Calculated properties

the reaction Mo(NH)I4* + H* → Mo(NH)I3* + HI* on Mo/N-terminated β-Mo2N(001) | RPBE//rev-vdW-DF2 (remark: this method puts whole depositions too far uphill; a pose with a barely broken bond is lower; close to its periodic image, so may depend on the cell's size; the program warned about an electronic state) | ΔE of reaction with adsorbates at infinite separation 0.87 eV
the reaction CHCCHO* → HCO* + CHC* on Co(0001) | r2SCAN+rVV10//rev-vdW-DF2 (remark: the same calculation in rev-vdW-DF2 missed its lab check) | intrinsic activation energy of the surface step, from the adsorbed reactant 1.07 eV | apparent activation barrier, referenced to the gas-phase reactant -2.67 eV
an adlayer of RuCp on Ru(10-11), 1.59 nm² cell | optB88-vdW//rev-vdW-DF2 (remark: not checked against measurements; a forced packing, past saturation) | adlayer formation energy per adsorbate at 5.0/nm², with bulk Ru, gaseous CH4 and gaseous H2 as reference states 5.33 eV
clean Ru(0001) vs. SiOCH modelled as methylated a-SiO2 with 2.8 Si-CH3/nm² and 1.4 OH/nm², initial uptake of tricarbonyl(trimethylenemethane)ruthenium after the inhibitor benzaldehyde (100 Pa; a layer with a one-molecule gap in each cell wherever it stays), precursor pressure of 10 Pa | transition-state theory on optB88-vdW//r2SCAN+rVV10 (no better than guessing on published processes) (remark: r2SCAN+rVV10 missed its lab check on sticking probabilities; first steps on ideal surfaces, not a film's selectivity; one patch of a glass that a learned potential made; the limits are for a further step that takes 1 s or no time; the slab may have a lower form; this approach missed its lab check on selectivity; uptake on Ru(0001) may be too high; uptake on SiOCH is rough) | lower limit of log_10[R_uptake(Ru(0001))/R_uptake(SiOCH)] at 250 °C 3.8 | lower limit of log_10[R_uptake(Ru(0001))/R_uptake(SiOCH)] at 350 °C 3.1 | upper bound on log10 of the uptake-rate ratio, Ru(0001) to SiOCH, at 250 °C 5.5 | upper bound on log10 of the uptake-rate ratio, Ru(0001) to SiOCH, at 350 °C 6.6